Computed values

At the DFT-r2SCAN level, TiRu6Ga5 (space group Cmmm) shows a mean atomic volume of 13.6 A^3/atom.